First-principles data

Within HSE, BiSbTeS2 (Pnma, No. 62) is found to have a calculated E_g (direct) of 1.72 eV.